{"compound": "Y₃Pt₂Ni", "space_group": "#11", "system": "Ca_{Y} (next to 1 Ni and 6 Pt), 1 out of 12", "method": "DFT (LDA)", "remark": "doubtful: it includes the strain energy of another functional's geometry", "energy of substitution [eV]": 0.8}
{"compound": "W₃MoCr₂(110) surface", "space_group": "#123", "system": "film thickness 4.3 Å", "method": "DFT (LDA)", "density of states within about 0.2 eV of the Fermi energy [states/eV per atom]": 1.238}
{"compound": "Y₅RuCu₄", "space_group": "#123", "method": "DFT-PBEsol", "formation energy from the elements [eV per atom]": -0.2}
{"compound": "zircon-type NdCrO₄(110) surface", "system": "film thickness 5.1 Å", "method": "DFT-PBEsol", "magnetic moment [μB/atom]": 0.7}
{"compound": "NiCu2Al", "space_group": "I-4m2", "system": "(100) surface, 9.1 Å film", "method": "MS-PBEl", "WF [eV]": 4.5}
{"compound": "ScTi₂Zn₆", "space_group": "#191", "method": "PET-MAD-S 1.6 (machine-learned potential)", "bulk elastic modulus [GPa]": 88}
{"compound": "La2PtAuZn4", "space_group": "Amm2", "method": "MS-PBEl", "density of states within about 0.4 eV of the Fermi energy [states/eV per atom]": 0.560}
{"compound": "Zr₂GaN(11-20) surface", "space_group": "#160", "system": "film thickness 4.8 Å", "method": "DFT-PBEsol", "γ_surf [J/m²]": 1.9}